At the r²SCAN ΔSCF on r²SCAN+rVV10 geometries level, a Ge atom (in Cl2Ge; bonded to 2 Cl, and to 2 O of the surface) of the adsorbed product of the step O-H* + O-GeCl3* → (O)2GeCl2* + HCl (earlier: GeCl4 binds at O-H and loses Cl as HCl) on a-SiO₂ (4.1 OH/nm²) (surface concentration Γ = 0.69 nm⁻²) (remark: not checked against measurements; one small patch, and a learned potential made the glass; the surface is metastable, as it has a lower form; a 3p hole stands in for the 3d one; the product may have lower forms) shows a Ge 3d5/2 core-level shift with respect to Ge bound to 4 Cl atoms in gaseous GeCl₄ of -0.85 eV, an initial-state Ge 3d5/2 chemical shift referenced to Ge bonded to 4 Cl atoms in the free GeCl₄ molecule of -0.37 eV and a Ge 3d5/2 BE shift due to final-state effects, referenced to Ge with 4 bonded Cl neighbors in GeCl₄ vapor of -0.48 eV.